Calculations on the gas-phase dissociative electron attachment e⁻ + Si(NH2)4 → Si(NH2)3 + NH2⁻ with ωB97M-V//ωB97X-D3(BJ) (remark: not checked against measurements) yield a thermochemical threshold at 0 K of 4.25 eV.
With B2GP-PLYP-D3(BJ)//ωB97X-D3(BJ), we obtain for dissociative ionization of gas-phase SiCl$_{3}$I by electron impact to give SiCl$_{3}$⁺ + I + 2e⁻ (remark: not checked against measurements) a thermochemical threshold at 0 K of 10.91 eV.
With PBE0-D3(BJ)//ωB97X-D3(BJ), we obtain for the gas-phase ion-pair dissociation e⁻ + ReH$_{4}$ → ReH$_{3}$⁺ + H⁻ + e⁻ (remark: not checked against measurements) a thermochemical threshold at 0 K of 9.83 eV.
Calculations on the reaction NbH$_{2}$(g) + e⁻ → NbH(g) + H⁻(g) with r2SCAN-D4//ωB97X-D3(BJ) (remark: not checked against measurements) yield a thermochemical threshold at 0 K of 1.94 eV.
With PBE0-D3(BJ)//ωB97X-D3(BJ), we obtain for the gas-phase dissociative ionization e⁻ + AuCl(PMe3) → Au(PMe3) + Cl⁺ + 2 e⁻ (remark: not checked against measurements) a thermochemical threshold at 0 K of 17.62 eV.
Calculations on the gas-phase dissociative ionization e⁻ + IrH2 → IrH⁺ + H + 2 e⁻ with r2SCAN-D4//ωB97X-D3(BJ) (remark: not checked against measurements) yield a thermochemical threshold at 0 K of 11.95 eV.
With ωB97M-V//ωB97X-D3(BJ), we obtain for the gas-phase ion-pair formation e⁻ + Te(SiH3)Cl → TeCl⁻ + SiH3⁺ + e⁻ (remark: not checked against measurements) a thermochemical threshold at 0 K of 8.19 eV.
Calculations on the gas-phase dissociative ionization e⁻ + InF2I → InFI + F⁺ + 2 e⁻ with B2GP-PLYP-D3(BJ)//ωB97X-D3(BJ) (remark: not checked against measurements) yield a thermochemical threshold at 0 K of 21.71 eV.